Simulation summary

- tetragonal As$_4$In$_6$MgSe$_4$ (P-42m, no. 111): r²SCAN+rVV10 magnetic moment per atom 0.00 μB per atom